Computed values

crystal, space group, system, method, remark, principal ¹¹⁵In hyperfine value (smallest in size) [MHz], principal ¹¹⁵In hyperfine value (middle in size) [MHz], principal ¹¹⁵In hyperfine value (largest in size) [MHz]
bixbyite In2O3, Ia-3, "Zr on In's site next to interstitial O, charge 0, spin 1/2, on the In site with 6 O at a mean 2.19 Å, about C1 symmetry, nucleus: In with 6 O at 2.10 to 2.23 Å, 2.1 Å from the atom with the most spin", HSE06 hybrid DFT, this charge is never the stable one; the isotropic part lacks core polarization, -65.3, -65.9, -71.0
InP, -, "indium monovacancy complexed with an interstitial hydrogen atom, charge -1, spin 1/2, about Cs symmetry, nucleus: In with 4 P at 2.55 to 2.57 Å, 2.56 Å from the atom with the most spin", HSE06 hybrid DFT, the isotropic part lacks core polarization, -100, -101, -105
ZnGaInO4, P2/m, "tungsten on the gallium site, Ga and Zn ordered in rows, charge +1, spin 1, about Cs symmetry, nucleus: In with 6 O at 2.14 to 2.23 Å, 3.69 Å from the atom with the most spin, mean of 2 alike", HSE06 hybrid DFT, the isotropic part lacks core polarization, 73.9, 74.2, 80.0